First-principles data

Task: estimate the r²SCAN result for Al2FeSc6 in P-62m.
Answer: average DOS within approximately ±0.2 eV of the Fermi level 1.063 states/eV per atom

Q: What does LDA give for Ru3Mo2W3 in Pm (under an applied pressure of 15 GPa)?
A: The average DOS within approximately ±0.2 eV of the Fermi level is 0.965 states/eV per atom.

Task: estimate the r²SCAN result for Ni3Co2Ru2 in Cmmm.
Answer: average DOS within approximately ±0.2 eV of the Fermi level 0.903 states/eV per atom, spin polarization near the Fermi level -10.97 % and maximum site-projected spin moment 2.091 Bohr magnetons

Task: estimate the PBEsol+SOC result for FeMn3 in P63/mmc.
Answer: average DOS within approximately ±0.2 eV of the Fermi level 1.247 states/eV per atom